Calculated properties

According to HSE06 hybrid DFT, Li2InGaO4 [P2/m] has a theoretical bandgap of 4.55 eV. At the HSE06 hybrid DFT level, CuYSrS3 [Pnma] shows a theoretical bandgap of 2.24 eV. According to r2SCAN meta-GGA, IrGd3 [Pnma] has a theoretical bandgap of 0.00 eV. According to HSE06 hybrid DFT, K2U3O14Te2 [P-1] has a theoretical bandgap of 3.87 eV. According to HSE06 hybrid DFT, NpLiRbSe3 [P2_1/m] has a theoretical bandgap of 2.13 eV. According to HSE06 hybrid DFT, Cu2AuAsS4 [I-42m] has a theoretical bandgap of 0.72 eV. At the HSE06 hybrid DFT level, CaLaFeTaO6 [Pc] shows a theoretical bandgap of 3.06 eV. At the HSE06 hybrid DFT level, YCaCsBr6 [P-31c] shows a theoretical bandgap of 5.89 eV.